Calculations on rocksalt indium monophosphide in Fm-3m, cubic (biaxial ε<sub>∥</sub> = -0.5%, (001) plane) with HSE06 yield a DOS within ~0.2 eV of E<sub>F</sub> of 0.413 states/eV per atom, an average v<sub>F</sub> of 8.234 10⁵ m/s, a strain energy E<sub>s</sub> of 0.233 meV atom⁻¹ and an avg. in-plane stress (+ = tension) of -0.615 GPa.

With HSE06, we obtain for Ti<sub>4</sub>O<sub>5</sub> in I4/m, tetragonal (+3% [001] uniaxial strain) a DOS within ~0.2 eV of E<sub>F</sub> of 0.244 states/eV per atom, a strain energy E<sub>s</sub> of 11.60 meV atom⁻¹ and a uniaxial normal stress (compression negative) of 12.17 GPa.

With WC, we obtain for TaAl<sub>2</sub>C<sub>2</sub> in Immm, orthorhombic (at 3 gigapascals) a DOS within ~0.2 eV of E<sub>F</sub> of 0.414 states/eV per atom.

Calculations on Ti4IrZn3 in Pmmm with r2SCAN (remark: doubtful: it relaxed to a cell whose proportions differ from the given one's by over 8%) yield a DOS within ~0.2 eV of E<sub>F</sub> of 0.668 states/eV per atom, an arithmetic mean of the Voigt and Reuss shear moduli of 44.59 GPa, a VRH Young's modulus of 121.5 GPa, a polycrystalline Poisson's ratio ν (Hill average) of 0.362, a longitudinal wave velocity of the polycrystalline aggregate of 5.082 km s⁻¹ and a v<sub>t</sub> (polycrystal) of 2.364 km s⁻¹.

Calculations on Mo<sub>2</sub>VS<sub>4</sub> in C2/m, monoclinic with WC yield a DOS within ~0.2 eV of E<sub>F</sub> of 0.505 states/eV per atom, a spin polarization around the Fermi energy of 0.75 % and a largest on-site spin moment of 1.778 μ_B.

Calculations on Pd<sub>4</sub>Mo in R-3m, rhombohedral with r2SCAN yield a DOS within ~0.2 eV of E<sub>F</sub> of 1.169 states/eV per atom, an arithmetic mean of the Voigt and Reuss shear moduli of 52.47 GPa, a VRH Young's modulus of 144.8 GPa, a C<sub>11</sub> of 289.8 GPa, a C<sub>12</sub> of 204.1 GPa and a C<sub>13</sub> of 120.2 GPa.

Calculations on InZnEu in Imm2, orthorhombic ((001) in-plane biaxial strain of +1.6%, no out-of-plane cell relaxation) with PBEsol (remark: doubtful) yield a DOS within ~0.2 eV of E<sub>F</sub> of 1.741 states/eV per atom.

Calculations on GaPtCr in P3m1, trigonal with r2SCAN yield a DOS within ~0.2 eV of E<sub>F</sub> of 0.367 states/eV per atom, a spin polarization around the Fermi energy of 40.35 % and a largest on-site spin moment of 3.659 μ_B.

Calculations on TiCu in Pm-3m, cubic (in the CuZr lattice) with PBEsol yield a DOS within ~0.2 eV of E<sub>F</sub> of 0.877 states/eV per atom, an average v<sub>F</sub> of 2.761 10⁵ m/s, a spin polarization around the Fermi energy of 1.54 % and a largest on-site spin moment of 0.552 μ_B.

With MN12-SX, we obtain for AlNbHf<sub>2</sub> in Cmcm, orthorhombic a DOS within ~0.2 eV of E<sub>F</sub> of 0.511 states/eV per atom.

With r2SCAN+rVV10, we obtain for PdHf in P4/nmm, tetragonal (biaxial ε<sub>∥</sub> = -3%, (110) plane) a DOS within ~0.2 eV of E<sub>F</sub> of 0.736 states/eV per atom and an average v<sub>F</sub> of 3.076 10⁵ m/s.

Calculations on Ga<sub>3</sub>SbAs<sub>4</sub> in P3m1, trigonal with r2SCAN yield a DOS within ~0.2 eV of E<sub>F</sub> of 0.275 states/eV per atom.

With r2SCAN, we obtain for Sc2TiNbGe2 in P-4m2 a DOS within ~0.2 eV of E<sub>F</sub> of 0.724 states/eV per atom.

With EV93, we obtain for Dy2BiO2 in I4/mmm (at 5 GPa) a DOS within ~0.2 eV of E<sub>F</sub> of 1.947 states/eV per atom, a spin polarization around the Fermi energy of -93.98 % and a largest on-site spin moment of 4.740 μ_B.

Calculations on AuCdGa2 in Cmcm with r2SCAN+SOC yield a DOS within ~0.2 eV of E<sub>F</sub> of 0.301 states/eV per atom.

With HSE06, we obtain for Mg2RhAl3 in R-3m (at 20 GPa) a DOS within ~0.2 eV of E<sub>F</sub> of 0.244 states/eV per atom.

With MVS, we obtain for Pd<sub>2</sub>La<sub>3</sub>Ge<sub>4</sub> in C2/m, monoclinic (uniaxial ε_[010] = +1%, ε<sub>⊥</sub> = 0) a DOS within ~0.2 eV of E<sub>F</sub> of 0.471 states/eV per atom.

Calculations on GaLiRu<sub>4</sub>Ge<sub>2</sub> in P4/mmm, tetragonal with SCAN yield a DOS within ~0.2 eV of E<sub>F</sub> of 0.825 states/eV per atom.

With BEEF-vdW, we obtain for Bi<sub>2</sub>Zn<sub>2</sub>Ba in P-3m1, trigonal a DOS within ~0.2 eV of E<sub>F</sub> of 0.122 states/eV per atom, a C<sub>11</sub> of 54.73 GPa, a C<sub>12</sub> of 17.79 GPa, a C<sub>13</sub> of 19.60 GPa, a C<sub>33</sub> of 49.96 GPa and a C<sub>44</sub> of -4.21 GPa.

Calculations on ReCs<sub>3</sub>H<sub>6</sub> in Fm-3m, cubic with r2SCAN yield a DOS within ~0.2 eV of E<sub>F</sub> of 0.635 states/eV per atom, a spin polarization around the Fermi energy of -100 % and a largest on-site spin moment of 1.942 μ_B.

With PBEsol, we obtain for HgS (mercury(II) sulfide) in Pm-3m, cubic a DOS within ~0.2 eV of E<sub>F</sub> of 0.981 states/eV per atom and an average v<sub>F</sub> of 4.382 10⁵ m/s.

Calculations on Mo<sub>4</sub>Ru<sub>3</sub>Nb<sub>2</sub> in P-3m1, trigonal with TM yield a DOS within ~0.2 eV of E<sub>F</sub> of 1.051 states/eV per atom.

With BEEF-vdW, we obtain for AsAlNSb in P3m1 (on the lattice of InAlNSb) a DOS within ~0.2 eV of E<sub>F</sub> of 0.325 states/eV per atom.

Calculations on Ir<sub>3</sub>Co in Pm-3m, cubic with PBEsol+SOC yield a DOS within ~0.2 eV of E<sub>F</sub> of 1.374 states/eV per atom and an average v<sub>F</sub> of 3.722 10⁵ m/s.